DFT results

Crystal & Space group & Case & Theory & Remark & Result \\
\hline
the aqueous cleavage of the Zr-O bond of Zr(OH)3-OZr(OH)3 (a cluster model of ZrO2) by water & - & 1 further explicit water, in pure water, hydrolysis & LC-ωPBE-D3(BJ)/SMD//B3LYP-D4 & this method missed its lab check; includes the metal's uptake of water; the metal may hold too few waters; forms with a further bridge, which can be much lower, were left out & Gibbs free energy of the reactant complex relative to the separated reactants at 25 °C -26.7 kJ mol⁻¹; G(TS) − ΣG(isolated reactants) for Zr–O bond cleavage at 25 °C 21.9 kJ mol⁻¹; product-complex free energy at 25 °C, referenced to the free reactants 18.0 kJ mol⁻¹ \\
SiF$_3$-NHSiH$_3$ + H$_3$O⁺ acid hydrolysis reaction in water (Si–N cleavage, silicon nitride cluster model) & - & plus 6 explicit H2O, etchant conc. 1 M, proceeding associatively & PBE0-D3(BJ)/SMD//B3LYP-D4 & this method missed its lab check; the change with temperature is unreliable; ωB97M-V's Si-N barriers are far below those from measured etch rates & log10 of the reaction rate per bond in 1/s from the Eyring equation at 80 °C with 1 M etchant 5.6; log10 of the reaction rate per bond in 1/s from the Eyring equation at 160 °C with 1 M etchant 5.2 \\
the reaction WOCl4* + Si* → WOCl3* + SiCl* on Si-terminated tetragonal WSi2(112) precovered with 12.1 O per nm² & - & 1.24 nm² cell & r2SCAN+rVV10//rev-vdW-DF2 & the same calculation in rev-vdW-DF2 missed its lab check on clean surfaces' barriers; the surface itself rearranges; the layer rearranges into a higher form than its reference, and a lower one may exist; an adsorbed state may be short-lived; the barrier may be far too high, as the path may not begin at the reactant's lowest pose; may include a further rebuilding of the surface; a lower path may have been missed & transition-state energy relative to the separately adsorbed products 4.83 eV \\
wurtzite ZnO & P63mc & P on O's site, net spin 1 μB at charge +6 and 0 μB at charge +5 & DD-r2SCAN & it has rearranged away from the named sites; the same atoms are lower as another defect; an unsure charge correction; such values missed their lab check & emission linewidth at 0 K for electron capture by the +6 charge state 0.33 eV \\
loss of one H atom from adsorbed CH$_3$OH to the Mo(321) surface, leaving CH$_2$OH* and H*, at a (CH$_3$)$_3$CN precoverage of 3.0 per nm² & - & lateral cell area: 1.67 nm² & harmonic transition-state theory on RPBE//rev-vdW-DF2 & the layer has a lower arrangement that the search missed; the layer rearranges into a higher form than its reference, and a lower one may exist; the search may have missed a lower arrangement of the layer; any barrier to entering the layer is left out & log10 of the probability of reaction per impinging gas molecule at 300 °C, provided the layer does not block it -15.1 \\
reaction 4/3 ScSi(s) + SiCl4(g) → 4/3 ScCl3(s) + 7/3 Si(s) & - & - & r2SCAN+rVV10//rev-vdW-DF2 & not checked against measurements & ΔE$_{el}$ for the reaction -4.02 eV; Gibbs reaction energy at 200 °C, all gases at 1 bar each -3.14 eV; Gibbs reaction energy at 300 °C, all gases at 1 bar each -2.97 eV; Gibbs reaction energy at 400 °C, all gases at 1 bar each -2.81 eV \\
Si(110) surface with all other sites capped by H & - & band of the antisymmetric B-H stretch of BH2 bonded to two Ge (one mode per cell) at the reacting site after the step B2H6(g) → BH3* + BH3(g) (at two bonded surface atoms (bare Ge and bare Ge)), A$_{cell}$ = 1.3 nm² & PBEsol & not checked against measurements; the product may have lower forms & absolute IR intensity A per cell (E-field perpendicular to the surface) 1.5 km/mol \\
C & Fd-3m & Ag on C's site, net spin 2 μB at charge -1 and 1 μB at charge -2 & DD-r2SCAN & the spin is unsure & mass-weighted lattice relaxation ΔQ between the -1 and -2 charge states 0.83 amu^½ Å; maximum atomic displacement between charge states -1 and -2 0.06 Å \\
single Co adatom on the Cu(111) surface alloy with 25 at.% Ti in the outermost layer & - & - & RPBE & not checked against measurements; the search for paths was incomplete; the adatom is metastable, as it's lower once it enters or rearranges the surface; the program warned about an electronic state; functionals disagree on its spin; the added element's arrangement is assumed & exchange-mechanism migration barrier of the adatom at the surface 0.670 eV \\
α-cristobalite SiO2(101) with 2.4 OSiMe3 and 2.4 OH per nm² & - & C atom (in C5H5F3O2; bonded to H and 2 C) of reacted trifluoroacetylacetone (enol) (turned into C6H8F3O2 (with CH3 from the slab, on Si)), coverage 0.61 per nm² & r2SCAN on r2SCAN+rVV10 geometries & one of several forms of this termination; other products may be lower & ground-state Bader charge of C -0.08 e; atoms-in-molecules (AIM) charge on C with the core vacancy present and its charge counted -1.22 e; adsorbate Bader electron gain in the core-hole state (overstates charge transfer) 0.19 \\
amorphous InGaZnO$_4$ surface carrying 6.9 × 10¹⁴ OH/cm² & - & band of the Ga-O stretch of OH bonded to Ga (the higher in wavenumber of 2 such; one mode per cell) at the reacting site before the step O-H* + SiMe3(NMe2) → O-SiMe3* + HNMe2, A$_{cell}$ = 1.2 nm² & r2SCAN+rVV10 & such values missed their lab check in r2SCAN+rVV10; one small patch, and a learned potential made the glass & harmonic vibrational frequency 683 1/cm; harmonic wavenumber after deuteration (H → D) 668 1/cm \\
reactant-side complex (gas-phase oxidative addition, RhCl(PF3) + PH3 → RhH(PH2)Cl(PF3)) & - & in the S = 1 spin state & ωB97X-D3(BJ) & - & P-H bond length (bond that breaks during the reaction) 1.41 Å; Mayer bond index of the P-H bond that the reaction cleaves 0.96; d(Rh–P) for the bond formed by the reaction 2.36 Å; Mayer bond order of the Rh–P bond formed in the reaction 0.73; d(Rh–H) for the bond formed by the reaction 3.22 Å; Mayer bond order of the Rh–H bond formed in the reaction 0.00 \\
amorphous GaZnO_x (Ga/Zn = 5/1) & - & O atom (bonded to 3 Ga; 3.01 Å from the defect) at an O vacancy holding one H (charge +1; as H on metal; the missing O was bonded to 3 Ga; nearest metals Ga at 1.8 Å, Ga at 2.3 Å, Ga at 3.1 Å, Zn at 3.1 Å and Ga at 3.5 Å) & r2SCAN & such values missed their lab check; a learned potential made the glass & C_Q(¹⁷O) 5.35 MHz; quadrupolar asymmetry parameter η$_Q$ 0.42 \\
zinc-blende indium monophosphide & F-43m, #216 & complex of an indium monovacancy and a sulfur-on-phosphorus substitution, charge 0, spin 1, about Cs symmetry, nucleus: P with 4 In at 2.56 Å, 4.05 Å from the atom with the most spin, mean of 2 alike & PBEsol on HSE06 geometries & the ground state is unsure; the isotropic part lacks core polarization; in a test radical the isotropic part was over 25% off the all-electron value & isotropic hfcc a(³¹P) 13.7 MHz; b(³¹P) (A∥ = a + 2b) 9.32 MHz \\
Al3Ir & P63/mmc & free-standing 0.85 nm thick (11-20) film, 4 atomic layers, 300 K, current along [1-100] & PBEsol on rescaled r2SCAN geometries & not checked against measurements & ballistic conductance per unit width 4.74 G₀/nm; ballistic Landauer conductance per cross-sectional area G/A 0.430 ×10¹⁵ S/m²; specific ballistic conductance (G/A) divided by its bulk value 1.63; bulk-normalized conductivity (CRTA, same τ as bulk) 1.39 \\
the first transition state in the aqueous cleavage of the Si-O bond of Si(OH)3-OB(OH)3⁻ (a cluster model of borosilicate glass) by HF with HCl & - & 3 further explicit waters, etchant at 1 mol/L, its parts already together, associative path; at this point: Si-F forms & ωB97M-V/SMD//B3LYP-D4 & - & Wiberg bond index (WBI) for the Si-O bond to the departing group 0.71; IAO atomic charge at the Si centre 1.90 e; IAO charge on the leaving O -0.89 e; WBI of the forming Si–F bond 0.25 \\